DFT results

Compound & Symmetry & System & Method & Electronic DOS in a window of about ±0.2 eV centered on the Fermi energy [states/eV per atom] \\
\hline
Zr$_{2}$HfSc(001) surface & Pnma, No. 62 & 19.2 Å thin film & r2SCAN+SOC & 0.869 \\